Crystal; Symmetry; Theory; Electric field gradient Vzz at Ni [×10²¹ V/m²]; (Vxx − Vyy)/Vzz at the Ni site; Size of the Ni NMR quadrupolar coupling CQ [MHz]; Highest-frequency Ni NQR line [MHz]
NiTa4S8; P6_3/mmc, no. 194; r2SCAN meta-GGA; -0.14; 0.00; 0.566; 0.283